orthorhombic Cs2Rb2AuBr3 (Cmmm) | WC (remark: doubtful: it includes the strain energy of another functional's geometry) | Cs4AuBr3–Rb4AuBr3 mixing energy (Cmmm endmembers as reference) 5.584 meV atom⁻¹